tetragonal Sc₄O in I4₁/amd; r²SCAN+rVV10; bulk modulus K: 78 GPa
monoclinic Ag₂HgSiSe₂S₂ in C2; DFT-r2SCAN; bulk modulus K: 49 GPa
tetragonal Na₄SnSe₄ in P-42₁c; r²SCAN+rVV10; bulk modulus K: 25 GPa
schafarzikite-type NiSb₂O₄; r²SCAN+U+rVV10; bulk modulus K: 69 GPa
Zr2PSe2 in R-3m; r²SCAN+rVV10; bulk modulus K: 50 GPa
monoclinic MnNi₃Ge₂ in P2₁/m; DFT-r2SCAN; bulk modulus K: 143 GPa
spinel Cu₂GeO₄; DFT-r2SCAN; bulk modulus K: 108 GPa
rhombohedral Zn₃Al₂S₆ in R3; DFT-r2SCAN; bulk modulus K: 54 GPa